Q: What does DFT (LDA) give for CaAlSb in I4/mmm, #139?
A: The mean density of states in a window of roughly ±0.2 eV centred on EF is 0.477 states/eV per atom.

Task: estimate the hybrid DFT (HSE06) result for VCo₂Zn in P4/mmm, #123 (applied [110]–[001] shear of +3%).
Answer: mean density of states in a window of roughly ±0.2 eV centred on EF 0.574 states/eV per atom, mean Fermi velocity ⟨vF⟩ 2.933 10⁵ m/s, energy relative to the unstrained structure 2.708 meV per atom and shear stress σs 2.572 GPa

Task: estimate the r²SCAN+D3(BJ) result for Zr₂SiAsTe₂ in P4̄m2, #115.
Answer: mean density of states in a window of roughly ±0.2 eV centred on EF 0.231 states/eV per atom

Task: estimate the r²SCAN+SOC result for Ga₄SeTe₅ in R3̄m, #166 (using the Sb₄SeTe₅ cell parameters).
Answer: mean density of states in a window of roughly ±0.2 eV centred on EF 0.513 states/eV per atom

Task: estimate the AM05 result for Ti₂MoAl in Fm3̄m, #225.
Answer: mean density of states in a window of roughly ±0.2 eV centred on EF 0.704 states/eV per atom and mean Fermi velocity ⟨vF⟩ 3.208 10⁵ m/s

Q: What does r²SCAN+SOC give for Er₃InO in Pm3̄m, #221?
A: The mean density of states in a window of roughly ±0.2 eV centred on EF is 1.406 states/eV per atom, the largest on-site spin moment is 2.550 μ_B and the maximum on-site orbital magnetic moment (absolute value) is 1.050 μ_B.

Q: What does MS-PBEl give for Sr₂CaInN in P4/mmm, #123?
A: The mean density of states in a window of roughly ±0.2 eV centred on EF is 0.852 states/eV per atom.

Task: estimate the DFT (LDA) result for NbAu in Cmme, #67.
Answer: mean density of states in a window of roughly ±0.2 eV centred on EF 0.636 states/eV per atom, mean Fermi velocity ⟨vF⟩ 5.176 10⁵ m/s, direction-averaged Drude plasma frequency 6.221 eV and direction-averaged ρλ 8.715 10⁻¹⁶ Ω m²

Task: estimate the r²SCAN+SOC result for AlZn in Cm (on the lattice of AlCu).
Answer: mean density of states in a window of roughly ±0.2 eV centred on EF 0.316 states/eV per atom

Task: estimate the rev-vdW-DF2 result for Ni₂Ru₃ in R3̄m, #166 (using the Ni₂Cu₃ cell parameters).
Answer: mean density of states in a window of roughly ±0.2 eV centred on EF 1.247 states/eV per atom

Q: What does hybrid DFT (HSE06) give for ZrTiPbS₂ in Cmcm, #63?
A: The mean density of states in a window of roughly ±0.2 eV centred on EF is 0.513 states/eV per atom.

Task: estimate the DFT (PBEsol) result for Ni2CuSn in I4/mmm (+2% biaxial strain in the (001) plane).
Answer: mean density of states in a window of roughly ±0.2 eV centred on EF 0.601 states/eV per atom, mean Fermi velocity ⟨vF⟩ 5.078 10⁵ m/s, energy relative to the unstrained structure 1.588 meV per atom and direction-averaged in-plane stress σip (positive for tension) 0.551 GPa

Task: estimate the HISS+SOC result for TaZr₂ in Cmmm, #65 (using the TaNb₂ cell parameters).
Answer: mean density of states in a window of roughly ±0.2 eV centred on EF 1.275 states/eV per atom

Q: What does SCAN give for Ca3CuAl3Si2 in P-62m?
A: The mean density of states in a window of roughly ±0.2 eV centred on EF is 0.216 states/eV per atom.

Task: estimate the DFT (r2SCAN) result for BaCuZn₂Ga in Imm2, #44.
Answer: mean density of states in a window of roughly ±0.2 eV centred on EF 0.446 states/eV per atom, direction-averaged Drude plasma frequency 4.321 eV and direction-averaged ρλ 17.63 10⁻¹⁶ Ω m²

Task: estimate the r²SCAN+D3(BJ)-ATM result for ZrTiSb in P4/nmm, #129.
Answer: mean density of states in a window of roughly ±0.2 eV centred on EF 0.640 states/eV per atom

Q: What does hybrid DFT (HSE06) give for YCoP₂ in I4̄m2, #119?
A: The mean density of states in a window of roughly ±0.2 eV centred on EF is 0.423 states/eV per atom, the mean Fermi velocity ⟨vF⟩ is 5.839 10⁵ m/s, the Voigt–Reuss–Hill shear modulus is 82.21 GPa, the isotropic Young's modulus in the Voigt–Reuss–Hill (VRH) scheme is 206.0 GPa, the elastic constant C11 is 234.9 GPa and the elastic constant C12 is 90.28 GPa.

Task: estimate the rev-vdW-DF2 result for BaRh₂Zn in R3̄m, #166.
Answer: mean density of states in a window of roughly ±0.2 eV centred on EF 0.705 states/eV per atom and mean Fermi velocity ⟨vF⟩ 2.060 10⁵ m/s

Q: What does HISS give for YRh₂Zn₃ in P6/mmm, #191?
A: The mean density of states in a window of roughly ±0.2 eV centred on EF is 0.388 states/eV per atom.

Task: estimate the rSCAN result for Nb₄SiGeC₂ in P6̄m2, #187.
Answer: mean density of states in a window of roughly ±0.2 eV centred on EF 0.344 states/eV per atom

Q: What does SCAN give for Ta₂CuAl in I4/mmm, #139?
A: The mean density of states in a window of roughly ±0.2 eV centred on EF is 0.413 states/eV per atom and the mean Fermi velocity ⟨vF⟩ is 5.834 10⁵ m/s.

Task: estimate the hybrid DFT (HSE06) result for Mg3PtPd2 in P4/mmm (remark: doubtful).
Answer: mean density of states in a window of roughly ±0.2 eV centred on EF 0.183 states/eV per atom

Q: What does SCAN give for CaPt₄Ag in F4̄3m, #216?
A: The mean density of states in a window of roughly ±0.2 eV centred on EF is 0.558 states/eV per atom.

Task: estimate the LAK result for CaZr₂Ir₂ in I4/mmm, #139 (+3% equibiaxial strain in (001)).
Answer: mean density of states in a window of roughly ±0.2 eV centred on EF 0.764 states/eV per atom, energy relative to the unstrained structure 18.39 meV per atom and direction-averaged in-plane stress σip (positive for tension) 4.091 GPa